Calculated properties

[HSE06-D3(BJ)//r2SCAN+rVV10] a-Si3N4 surface at coverages of 4.3 nm⁻² for NH2 and 4.3 nm⁻² for NH, etch step (*N)3Si(NH2) + HF(g) → (*N)2SiF(NH2) + *NH (HF breaking the Si-N back bond, with a neighbouring group of the surface as the proton's relay), at the silicon atom originally bound to nitrogen at 1.73, 1.73, 1.79 and 1.79 Å, with the 1.79 Å bond being cleaved, 1.16 nm² slab model (remark: its edge-sharing tetrahedra may be unusually reactive; one patch of a glass that a learned potential made; one site of one small amorphous model; the surface is metastable, as it has a lower form): calculated HOMO–LUMO gap of the thin slab with the reaction products adsorbed, including surface states = 4.30 eV